The S_C-O_C associate in 4H-silicon carbide (space group P6_3mc, hexagonal) (in its lowest form at each charge) was studied in r2SCAN (remark: not checked against measurements), where its relaxation volume ΔV_rel of the 0 charge state equals 14.9 Å³, its slope of the defect formation energy versus biaxial strain in the (001) plane (tensile positive) for charge state 0 equals -534 meV/%, its rate of change of the formation energy with uniaxial-stress tensile strain along [100], q = 0, lowest value over orientations equals -261 meV/% and its rate of change of the formation energy with uniaxial-stress tensile strain along [100], q = 0, highest value over orientations equals -127 meV/%.